First-principles data

PBEsol run on TaAu, (101)-oriented slab, about 12 Å thick ({111} on the underlying cubic axes) finished: a = 2.868 Å, lattice constant b = 5.026 Å, average distance from each atom to its closest neighbor = 2.799 Å, thickness between the outermost atoms = 9.454 Å
PET-OMat-S (machine-learned potential) run on La₈SiGe₅ (space group I4̄), neutral interstitial lanthanum (Laᵢ), 28-atom cell, from the pure elements finished: E_form = 1.7 eV
HSEsol run on In4GaP3As2 (space group Imm2), (100) surface, 8.3 Å film finished: calculated Eg (direct) = 1.811 eV
HSE06 run on Sr₃Sn₂O₇ (space group Cmcm), gold dopant on a tin site (Au(Sn)), 1 in 4 (remark: doubtful: it includes the strain energy of another functional's geometry) finished: substitution energy E_sub = 6.9 eV
HSE06 run on ZrIrP (101̄0) (space group P6̄2m), 11.0 Å film (remark: doubtful: it includes the strain energy of another functional's geometry) finished: surface formation energy = 2.1 J m⁻²
rVV10 run on Se₂S (space group P2₁), neutral vacant sulfur site (Va(S)), 48-atom cell, S-rich finished: E_form = 1.2 eV
PBEsol run on NiF₃ (112̄0) (space group R3̄), 12.0 Å film finished: surface formation energy = 0.7 J m⁻²
BEEF-vdW run on YGaSe₂ (112̄0) (space group R3̄m), 10.1 Å film finished: calculated electronic band gap = 0.6 eV
r2SCAN run on MgLa₂N₂ (space group I4/mmm) finished: density of states within about 0.2 eV of the Fermi energy = 0.340 states/eV per atom
PBEsol run on TaPt2 (space group I4/mmm), (110) surface, 4.8 Å film finished: work function = 4.9 eV
PBEsol run on MgPb₃S₄ (101̄0) (space group R3̄m), 3.5 Å film finished: surface formation energy = 0.5 J m⁻²
MACE-MPA-0+D3(BJ) (machine-learned potential) run on In₄Ga₄Se₇Te (space group Pm), neutral gallium-on-indium antisite defect (Ga(In)) (site 1 of 4), 32-atom cell, from the pure elements finished: E_form = -0.2 eV
mBEEF run on Ca₃PtGa₃Sn₂ (space group P31m), bismuth dopant on a tin site (Bi(Sn)), 1 in 6 finished: density of states within about 0.4 eV of the Fermi energy = 0.308 states/eV per atom
MACE-MPA-0 (machine-learned potential) run on Zr₄NiBi₂ (space group I4/mcm) finished: c44 = 32.82 GPa, Poisson's ratio (Voigt–Reuss–Hill average) = 0.286, vL (polycrystal) = 3.638 km s⁻¹, isotropic aggregate VS = 1.990 km s⁻¹, Debye temperature (elastic) = 231.6 K
r2SCAN run on MgAg2Ga5 (space group Pbam), Si substituting for Ga (site 2 of 3), 1 in 20 finished: density of states within about 0.4 eV of the Fermi energy = 0.297 states/eV per atom
MACE-MPA-0 (machine-learned potential) run on BaRh₂Sb (101̄0) (space group R3̄m), 5.2 Å film finished: surface formation energy = 0.8 J m⁻²
PBEsol run on NiZnAs (space group F-43m), neutral Ni-on-As antisite, 24-atom cell finished: density of states within about 0.4 eV of the Fermi energy = 0.526 states/eV per atom
PBEsol run on V₂Se₃ (010) (space group P2₁/m), 9.8 Å film finished: surface formation energy = 0.9 J m⁻²
rev-vdW-DF2 run on Sb2Se2Te (space group R-3m), Ge substituting for Te, 1 in 7 finished: calculated largest Eg near the Fermi energy = 0.235 eV, calculated E_LUMO − E_HOMO = 0.000 eV
N12 run on HfB₂, (101̄1)-oriented slab, about 15 Å thick, with Zr for the outermost Hf finished: density of states within about 0.2 eV of the Fermi energy = 0.188 states/eV per atom
r²SCAN+SOC run on Hf₂Ta₂C₃ (001) (space group C2/m), 10.6 Å film finished: density of states within about 0.2 eV of the Fermi energy = 0.412 states/eV per atom
HSE12+SOC run on Ta₆MoC₇ (space group C2/m), neutral vacant carbon site (Va(C)) (site 3 of 4), 42-atom cell finished: density of states within about 0.4 eV of the Fermi energy = 0.243 states/eV per atom
PBEsol+D3 run on Ga3AlN3P (space group Pm), Si substituting for N (site 1 of 3), 1 in 12 (remark: doubtful: it includes the strain energy of another functional's geometry) finished: substitution energy E_sub = 3.8 eV
SCAN run on GeP, 2D sheet finished: EA = 4.4 eV